Q: What does harmonic transition-state theory on RPBE//rev-vdW-DF2 give for CH$_3$C(CH$_2$)OH* → CH$_3$C(CH)OH* + H* on Ru(0001)?
A: The log10 of the forward rate constant in s⁻¹ (200 °C) is 11.2, the log10 of the forward rate constant in s⁻¹ (300 °C) is 11.6, the log10 of the forward rate constant in s⁻¹ (400 °C) is 11.8, the log10 of the backward rate constant in s⁻¹ (300 °C, per site at unit coverages) is 7.4 and the log10 of the reaction probability per collision from the gas (300 °C) is -4.2.

Q: What does harmonic transition-state theory on r2SCAN+rVV10//rev-vdW-DF2 give for the reaction Al(acac)(CH3)2* → Al(acac)(CH3)* + CH3* on Mo(111) (acac: acetylacetonate) (remark: the same calculation in rev-vdW-DF2 missed its lab check on barriers)?
A: The log10 of the forward rate constant in s⁻¹ (200 °C) is 6.1, the log10 of the forward rate constant in s⁻¹ (300 °C) is 7.5, the log10 of the forward rate constant in s⁻¹ (400 °C) is 8.4, the log10 of the backward rate constant in s⁻¹ (300 °C, per site at unit coverages) is 1.0 and the log10 of the reaction probability per collision from the gas (300 °C) is 0.0.

Task: estimate the harmonic transition-state theory on optB88-vdW//rev-vdW-DF2 result for the reaction SiCl3N(CH3)2* → N(CH3)2* + SiCl3* on Si-terminated C54-TiSi2(111) (remark: the same calculation in rev-vdW-DF2 missed its lab check on barriers; only an estimate, as no saddle converged).
Answer: log10 of the forward rate constant in s⁻¹ (200 °C) -1.6, log10 of the forward rate constant in s⁻¹ (300 °C) 0.7, log10 of the forward rate constant in s⁻¹ (400 °C) 2.4, log10 of the backward rate constant in s⁻¹ (300 °C, per site at unit coverages) -2.7 and log10 of the reaction probability per collision from the gas (300 °C) -10.4

Task: estimate the harmonic transition-state theory on r2SCAN+rVV10//rev-vdW-DF2 result for SiHCl* → SiCl* + H* on Ir(111) (remark: the same calculation in rev-vdW-DF2 missed its lab check on barriers; the saddle is mainly another motion than the bond's breaking).
Answer: log10 of the forward rate constant in s⁻¹ (200 °C) 10.4, log10 of the forward rate constant in s⁻¹ (300 °C) 10.8, log10 of the forward rate constant in s⁻¹ (400 °C) 11.1 and log10 of the backward rate constant in s⁻¹ (300 °C, per site at unit coverages) 3.1

Task: estimate the harmonic transition-state theory on optB88-vdW//rev-vdW-DF2 result for the reaction Mo((CH3)3CN)2* → Mo(CH3C(CH2)(CH3)N)((CH3)3CN)* + H* on Si-terminated tetragonal MoSi2(112) (remark: the same calculation in rev-vdW-DF2 missed its lab check on barriers).
Answer: log10 of the forward rate constant in s⁻¹ (200 °C) -5.5, log10 of the forward rate constant in s⁻¹ (300 °C) -2.3, log10 of the forward rate constant in s⁻¹ (400 °C) 0.0 and log10 of the backward rate constant in s⁻¹ (300 °C, per site at unit coverages) -7.8

Task: estimate the harmonic transition-state theory on RPBE//rev-vdW-DF2 result for the reaction SiHI3* → SiI3* + H* on Si-terminated tetragonal WSi2(112) (remark: a pose with a barely broken bond is lower; further bonds break past the saddle; the reactant is unbound in this method, so this means little).
Answer: log10 of the forward rate constant in s⁻¹ (200 °C) 11.1, log10 of the forward rate constant in s⁻¹ (300 °C) 11.5 and log10 of the forward rate constant in s⁻¹ (400 °C) 11.8

Q: What does harmonic transition-state theory on rev-vdW-DF2 give for the reaction CHNH2* → CNH2* + H* on Rh(111) (remark: this method missed its lab check on barriers)?
A: The log10 of the forward rate constant in s⁻¹ (200 °C) is 10.5, the log10 of the forward rate constant in s⁻¹ (300 °C) is 11.1, the log10 of the forward rate constant in s⁻¹ (400 °C) is 11.6 and the log10 of the backward rate constant in s⁻¹ (300 °C, per site at unit coverages) is 4.2.

Task: estimate the harmonic transition-state theory on r2SCAN+rVV10//rev-vdW-DF2 result for cleavage of hydrogen from surface-bound CH$_3$C, with CH$_2$C and H both staying adsorbed, on CoSi$_2$(111) terminated by silicon (remark: the same calculation in rev-vdW-DF2 missed its lab check on barriers).
Answer: log10 of the forward rate constant in s⁻¹ (200 °C) 3.7, log10 of the forward rate constant in s⁻¹ (300 °C) 5.2, log10 of the forward rate constant in s⁻¹ (400 °C) 6.3 and log10 of the backward rate constant in s⁻¹ (300 °C, per site at unit coverages) 4.4

Q: What does harmonic transition-state theory on rev-vdW-DF2 give for the reaction AlBr2I* → AlBr2* + I* on Al-terminated Al3Ta(110) (remark: this method missed its lab check on barriers)?
A: The log10 of the forward rate constant in s⁻¹ (200 °C) is 8.5, the log10 of the forward rate constant in s⁻¹ (300 °C) is 9.2, the log10 of the forward rate constant in s⁻¹ (400 °C) is 9.7, the log10 of the backward rate constant in s⁻¹ (300 °C, per site at unit coverages) is 11.4 and the log10 of the reaction probability per collision from the gas (300 °C) is 0.0.

Q: What does harmonic transition-state theory on r2SCAN+rVV10//rev-vdW-DF2 give for the reaction Ru(Me-amd)(CO)2* → Ru(CO)2* + Me-amd* on Al-terminated RuAl(100) (Me-amd: N,N'-dimethylacetamidinate) (remark: the same calculation in rev-vdW-DF2 missed its lab check on barriers; no saddle, as the path falls straight to the products)?
A: The log10 of the forward rate constant in s⁻¹ (200 °C) is 11.0, the log10 of the forward rate constant in s⁻¹ (300 °C) is 11.6, the log10 of the forward rate constant in s⁻¹ (400 °C) is 12.0 and the log10 of the backward rate constant in s⁻¹ (300 °C, per site at unit coverages) is 5.7.

Task: estimate the harmonic transition-state theory on r2SCAN+rVV10//rev-vdW-DF2 result for ring ligand detachment from adsorbed Sc(cyclo[C(CH$_2$)CHCHCHCH]) to form Sc* and cyclo[C(CH$_2$)CHCHCHCH]* on the mixed Al–Sc termination of Al$_3$Sc(111) (remark: the same calculation in rev-vdW-DF2 missed its lab check on barriers; a much lower path may exist; DFT didn't follow the whole path).
Answer: log10 of the forward rate constant in s⁻¹ (200 °C) -11.5, log10 of the forward rate constant in s⁻¹ (300 °C) -7.2, log10 of the forward rate constant in s⁻¹ (400 °C) -4.2 and log10 of the backward rate constant in s⁻¹ (300 °C, per site at unit coverages) 4.9

Q: What does harmonic transition-state theory on rev-vdW-DF2 give for scission of surface-bound COH into surface-bound OH and a carbon adatom on the Ni/Si termination of NiSi(111) (remark: this method missed its lab check on barriers)?
A: The log10 of the forward rate constant in s⁻¹ (200 °C) is 9.3, the log10 of the forward rate constant in s⁻¹ (300 °C) is 9.8 and the log10 of the forward rate constant in s⁻¹ (400 °C) is 10.2.

Q: What does harmonic transition-state theory on RPBE//rev-vdW-DF2 give for the reaction MoN(CO)2* → Mo(CO)2* + N* on Mo/N-terminated β-Mo2N(001) (remark: the barrier may be far too high, as the path may not begin at the reactant's lowest pose)?
A: The log10 of the forward rate constant in s⁻¹ (200 °C) is 1.8, the log10 of the forward rate constant in s⁻¹ (300 °C) is 3.7 and the log10 of the forward rate constant in s⁻¹ (400 °C) is 5.1.

Q: What does harmonic transition-state theory on rev-vdW-DF2 give for Ti(HCl)(NH)Cl$_3$* dissociation into Ti(NH)Cl$_3$* and HCl* on the N/Ti-terminated TiN(100) surface (remark: this method missed its lab check on barriers; freeing the products takes more than this barrier; only an estimate, as no saddle converged; a reactant or product has no intact minimum)?
A: The log10 of the forward rate constant in s⁻¹ (200 °C) is 10.9, the log10 of the forward rate constant in s⁻¹ (300 °C) is 11.1 and the log10 of the forward rate constant in s⁻¹ (400 °C) is 11.3.

Q: What does harmonic transition-state theory on rev-vdW-DF2 give for Co(C$_2$H$_4$)Cl* dissociation into CoCl* and C$_2$H$_4$* on the Al/Co-terminated CoAl(110) surface (remark: this method missed its lab check on barriers)?
A: The log10 of the forward rate constant in s⁻¹ (200 °C) is 8.5, the log10 of the forward rate constant in s⁻¹ (300 °C) is 9.4 and the log10 of the forward rate constant in s⁻¹ (400 °C) is 10.1.

Task: estimate the harmonic transition-state theory on r2SCAN+rVV10//rev-vdW-DF2 result for SiH(CH$_3$)$_2$* → Si(CH$_3$)$_2$* + H* on W(110) (remark: the same calculation in rev-vdW-DF2 missed its lab check on barriers).
Answer: log10 of the forward rate constant in s⁻¹ (200 °C) 12.3, log10 of the forward rate constant in s⁻¹ (300 °C) 12.5, log10 of the forward rate constant in s⁻¹ (400 °C) 12.6 and log10 of the backward rate constant in s⁻¹ (300 °C, per site at unit coverages) 9.8

Q: What does harmonic transition-state theory on rev-vdW-DF2 give for the reaction AlH2(iPr-amd)* → AlH(iPr-amd)* + H* on Cu(111) (iPr-amd: N,N'-diisopropylacetamidinate) (remark: this method missed its lab check on barriers)?
A: The log10 of the forward rate constant in s⁻¹ (200 °C) is 13.0, the log10 of the forward rate constant in s⁻¹ (300 °C) is 13.1, the log10 of the forward rate constant in s⁻¹ (400 °C) is 13.1, the log10 of the backward rate constant in s⁻¹ (300 °C, per site at unit coverages) is 10.6 and the log10 of the reaction probability per collision from the gas (300 °C) is 0.0.

Q: What does harmonic transition-state theory on RPBE//rev-vdW-DF2 give for cleavage of hydrogen from surface-bound CH$_3$NH, with CH$_3$N and H both staying adsorbed, on Al$_3$Ti(110) terminated by aluminum?
A: The log10 of the forward rate constant in s⁻¹ (200 °C) is 3.3, the log10 of the forward rate constant in s⁻¹ (300 °C) is 5.0, the log10 of the forward rate constant in s⁻¹ (400 °C) is 6.2 and the log10 of the backward rate constant in s⁻¹ (300 °C, per site at unit coverages) is 5.7.

Task: estimate the harmonic transition-state theory on r2SCAN+rVV10//rev-vdW-DF2 result for the reaction SiH3OC(CH3)(CHC(CH3)(O))* → acac* + SiH3* on Sc/Si-terminated ScSi(010) (axes c < a < b) (acac: acetylacetonate) (remark: the same calculation in rev-vdW-DF2 missed its lab check on barriers; the program warned about an electronic state; a lower, chelated state may have been missed; it probably has a faster way to split).
Answer: log10 of the forward rate constant in s⁻¹ (200 °C) 10.4, log10 of the forward rate constant in s⁻¹ (300 °C) 10.9 and log10 of the forward rate constant in s⁻¹ (400 °C) 11.3

Q: What does harmonic transition-state theory on RPBE//rev-vdW-DF2 give for the reaction Hdmap* → dmap* + H* on Al-terminated θ-CuAl2(001) (Hdmap: 1-dimethylamino-2-propanol, dmap: 1-dimethylamino-2-propoxide)?
A: The log10 of the forward rate constant in s⁻¹ (200 °C) is 11.3, the log10 of the forward rate constant in s⁻¹ (300 °C) is 11.6, the log10 of the forward rate constant in s⁻¹ (400 °C) is 11.8, the log10 of the backward rate constant in s⁻¹ (300 °C, per site at unit coverages) is 1.0 and the log10 of the reaction probability per collision from the gas (300 °C) is -6.9.

Task: estimate the harmonic transition-state theory on r2SCAN+rVV10//rev-vdW-DF2 result for the reaction H2* + Cl* → HCl* + H* on Si-terminated MnP-type RhSi(011) (axes b < a < c) (remark: the same calculation in rev-vdW-DF2 missed its lab check on barriers).
Answer: log10 of the forward rate constant in s⁻¹ (200 °C, per site at unit coverages) -0.4, log10 of the forward rate constant in s⁻¹ (300 °C, per site at unit coverages) 1.3, log10 of the forward rate constant in s⁻¹ (400 °C, per site at unit coverages) 2.5 and log10 of the backward rate constant in s⁻¹ (300 °C, per site at unit coverages) 10.1